Compound, System, Theory, Net spin on the atom (in its Voronoi cell) [electrons]
Si, "point defect Ta(Si), charge 0, spin 1/2, about D2d symmetry, nucleus: Si with 3 Si at 2.35 Å and 1 Ta at 2.51 Å, 2.51 Å from the atom with the most spin, mean of 4 alike", PBEsol on HSE06 geometries, 0.029